Calculated properties

Crystal, Space group, Case, Method, Remark, Result
cubic NiAl, Pm-3m, "(110) APB, R = 1/2[1-11], after in-plane translation from the ideal configuration, in-plane biaxial strain ε = +2%", LDA on r2SCAN geometries, the same calculation in r2SCAN missed its lab check, fault energy per unit area 531 mJ/m²
gaseous Se(OH)(OMe), -, name: hydroxo(methoxo)selenium, ωB97X-D3(BJ), -, length of the shortest bond between central Se and ligand O 1.770 angstrom; longest Se–O distance from the central atom to a ligand 1.784 angstrom; θ(O–Se–O) 100 deg
gaseous GaF2Br, -, name: bromodifluorogallium, r2SCAN-D4//ωB97X-D3(BJ), this method's mean absolute error is over its lab check's limit, vertical IE 11.78 eV
H interstitial in 10:1:1 (In:Ga:Zn) amorphous In-Ga-Zn oxide, -, mean value over the sites, r²SCAN, a learned potential made the glass; not checked against measurements, "lowest single-hop barrier for proton transfer to another O, charge +1 0.68 eV"
interstitial O near the interface of amorphous Al2O3 on amorphous InGaZnO4, -, "2.3 Å into the amorphous InGaZnO4 from interface 1, bonded to 2 O at charge +2, bonded to 2 Ga + 1 Zn at charge -2, Fermi level at the VBM of amorphous InGaZnO4, against O2 molecules", HSE06, one site in one model; not checked against measurements, defect formation energy in charge state +1 -0.10 eV
non-crystalline HfAl2O5, -, "reaction Al-O + HF → Al-F + H-O of one molecule with one Al-O bond, single typical site: bond length 1.74 Å, Al under attack with 4 O neighbors, departing O with 3 Al neighbors and angles to the bond of 111° and 133°", r2SCAN on r2SCAN+rVV10 geometries, the same calculation in r2SCAN+rVV10 missed its lab check on reaction energies; a learned potential made the glass; other bonds change too; the search is unsure in glasses with a metal; the molecule splits at another bond first; the attacked bond doesn't fully break, "reaction energy ΔE referenced to the isolated molecule and the bare glass, negative if favorable -0.16 eV"
Si(110) with H termination away from the reaction site, -, "reaction GeH3* + H* → GeH2* + H2(g) (elimination from an adsorbed fragment; the group's H leaves with the other site's H) at two bonded surface atoms (Si-GeH3 and Si-H), 1.25 nm² surface cell", transition-state theory on r2SCAN+rVV10, "not checked against measurements; may be too high, as the path was followed without spin", "log k (base 10, s⁻¹), 400 °C -4.6; log k (base 10, s⁻¹), 600 °C -0.5; log k (base 10, s⁻¹), 800 °C 2.0; log k (base 10, s⁻¹), 1000 °C 3.8"
solid Bi(Me)3, -, "molecular solid crystallizing in P-1, primitive cell containing 2 formula units", r2SCAN+rVV10//rev-vdW-DF2, the same calculation in rev-vdW-DF2 missed its lab check on differences between like compounds, static-lattice sublimation energy 51.5 kJ mol⁻¹; molar enthalpy of sublimation at T = 298 K 47.1 kJ mol⁻¹
perovskite SrTiO3 with 4 Ba for Sr in 8 formula units, -, "one quasi-random cell, (110) film at +2% biaxial strain, space group Cc, pseudocubic axes a ≤ b", LDA, the same calculation in PBEsol on the r2SCAN+rVV10 structure missed its lab check; for one orientation of the dopants, electronic contribution to the permittivity along a 6.19; optical dielectric constant along the b axis 6.19; ε_∞ along c 5.81
bare β-Si3N4(0001), -, "surface Si atom (bonded to 3 N, and to Cl of the adsorbate; 0.2 Å below the adsorbate-free surface's top heavy atom) beside reacted SiH2Cl2 (split into ClH2Si (on N and Si) and Cl (on Si)), coverage 0.67 per nm²", r2SCAN+rVV10, "the surface is metastable, as it has a lower form; other products may be lower", shortest Si–N bond length 1.72 angstrom; max. Si-N bond distance 1.77 angstrom; Si–Cl(ads) bond length 2.03 angstrom
V_O with 2 added H near the a-SiO2/a-InGaZnO4 interface, -, 1.3 angstroms inside the InGaZnO4 (amorphous) from interface 1, HSE06, one site in one model; a lower structure may be missing; the passivant doesn't stay bonded at the defect; includes a wider rearrangement of the stack; an unsure charge correction; not checked against measurements, "passivation energy gain relative to 2 free H atoms (positive = bound), for the Fermi level at E_V in a-InGaZnO4 10.66 eV; E_bind(2 H) referenced to free atoms, positive for binding, at E_F = midgap of a-InGaZnO4 8.04 eV"
wurtzite AlN with In on 50% of the cation sites, -, "stress-free, one quasi-random Al24In24N48 cell, uniform polarization reversal through the layered hexagonal structure", HSE06 on r2SCAN+rVV10 geometries, -, theoretical bandgap (at the transition state) 2.14 eV
monoclinic HfO2(-111) hydroxylated to 2.3 bridged and 2.3 terminal OH groups/nm², -, "Hf atom (in C13H17Hf; bonded to 11 C, and to O of the surface) of the adsorbed product of the step O-H* + Hf(MeCp)2Me(OMe) → O-Hf(MeCp)2Me* + MeOH, at a coverage of 0.76/nm²", PBEsol ΔSCF on r2SCAN+rVV10 geometries, not checked against measurements; the product may have lower forms; less sure for a transition metal in a compound, core-level Hf 4f7/2 binding-energy shift (relative to Hf bonded to O and 11 C in gaseous Hf(MeCp)2Me(OMe)) -0.30 eV
gaseous Co(CO)2(NO)(N2), -, name: dicarbonyl(dinitrogen)(nitrosyl)cobalt, r2SCAN-D4//ωB97X-D3(BJ), not checked against measurements, adiabatic ionisation potential (AIP) 8.32 eV; vertical electron affinity EA_v 0.83 eV; AEA to a weakly bound anionic complex of fragments 1.29 eV
cubic MgAl2O4, Fd-3m, "decohesion between adjacent (311) planes, spinel structure, a cut that shares one atomic plane's atoms between the two sides, with O outermost on both sides", r²SCAN, "this cut was chosen for its relaxed work, and a flat one may break fewer bonds", traction at a rigid opening displacement of 0.15 Å 23.8 GPa; traction at a rigid opening displacement of 0.3 Å 34.9 GPa; traction at a rigid opening displacement of 0.45 Å 38.7 GPa; traction at a rigid opening displacement of 0.51 Å 39.0 GPa; traction at a rigid opening displacement of 0.6 Å 38.5 GPa; traction at a rigid opening displacement of 0.8 Å 34.9 GPa
amorphous SiO2 with 4.1 OH per nm², -, "reaction O-H* + MoO2Cl2 → O-MoO2Cl* + HCl at a full inhibitor layer of butylphosphonic acid (bound by BuPO3H2 + OH* → PC4H10O3* + H2O; 3.4 per nm²), less one molecule per cell,, 1.45 nm² cell, gas at 10 Pa", transition-state theory on r2SCAN+rVV10, not checked against measurements; an unconfirmed saddle; one patch of a glass that a learned potential made; the slab has a lower form; with estimated vibrations, log10 of the prefactor of the reaction from the adsorbed state in s⁻¹ at 400 °C 13.2; log10 of the forward rate constant from the adsorbed state (s⁻¹) at 400 °C 5.3